Within PBEsol, the band of the antisymmetric deformation of CH3 bonded to In (mixed with the antisymmetric deformation of CH3 bonded to Ru; 4 modes per cell) at the reacting site after the step InMe3 → InMe2* + Me* on (2×2)-O/Ru(0001), 0.25 ML in hcp hollow sites (1.0 nm² supercell) (remark: not checked against measurements; another conformer than in r2SCAN+rVV10; the product may have lower forms) is found to have an IR band intensity per simulation cell (electric field along the surface normal) of 2.9 km/mol.

Within PBEsol on r²SCAN+rVV10 geometries, the 8-formula-unit SrTiO$_{3}$ perovskite supercell with 2 Na substituted for Sr and 2 Ta for Ti (unstressed Cm phase, single quasi-random configuration, pseudocubic frame with a ≤ b ≤ c) (remark: not checked against measurements) is found to have a ⟨Z*$_{aa}$⟩ of O of -3.04 e, an average Born effective charge of O along the b axis of -3.11 e and a site-averaged BEC of O along c of -3.11 e.

Within RPBE on r²SCAN geometries, Y migration by the vacancy mechanism in Nb2N (space group P-31m) (on Nb's site, paired with a vacancy of Nb) (remark: not checked against measurements; activation energies built on it missed their lab check) is found to have an in-plane migration barrier, (001) plane of 3.24 eV, an upper-bound activation energy for migration in three dimensions of 3.49 eV and an E$_{saddle}$,max (solute hops) − E$_{min}$ (solute–vacancy pair) of 1.95 eV.

the gas-phase ion-pair formation e⁻ + Cu(NMe2) → Cu⁻ + NMe2⁺ (rearranged) + e⁻ was studied in PBE0-D3(BJ)//ωB97X-D3(BJ) (remark: not checked against measurements), where its thermodynamic threshold energy at 0 K equals 6.50 eV.

A Ga atom (bonded to 4 O; 3.07 Å from the defect) at interstitial H (charge -1; as a hydroxyl; nearest metals Zn at 2.2 Å, Zn at 2.4 Å, Ga at 2.5 Å, Ga at 3.0 Å and Ga at 3.0 Å) in amorphous GaZnO_x (Ga/Zn = 1/1) was studied in HSE06 on r²SCAN geometries (remark: such values missed their lab check; a learned potential made the glass; metals trap two of the electrons; includes a lasting rearrangement of the glass), where its NQCC C_Q for Ga-71 equals -5.3 MHz.

Within LDA on r²SCAN+rVV10 geometries, a free-standing (011) film of 6 cation layers cut from polar orthorhombic (Pca21) ZrO2 (polar axis c, bare) (remark: not checked against measurements) is found to have a relative energy of the parent bulk polymorph, referenced to bulk monoclinic P21/c of 40.1 meV per cation.

Within r²SCAN+rVV10, EtSH adsorbed on fluorinated MgO(111), with 13.1 bridging F per nm² (non-dissociative adsorption, θ = 1.09 nm⁻²) is found to have a net charge of the adsorbed species by Bader partitioning of 0.02 e and a vacuum level shift ΔE$_{vac}$ due to adsorption of 0.24 eV.

The band of the Si-O stretch of OH bonded to Si (mixed with the bend of OH bonded to Si; motion of the slab's own bonds; one mode per cell) at the reacting site before the step O-Hf(OMe)3* → O-HfH(OMe)2* + H2C=O (earlier: Hf(OMe)4 monomer binds at O-H and loses OMe as MeOH) on α-cristobalite SiO2(101) with 4.9 single silanols per nm² (1.6 nm² cell) was studied in r²SCAN+rVV10 (remark: such values missed their lab check in r2SCAN+rVV10), where its ω$_{harm}$ equals 999 cm⁻¹.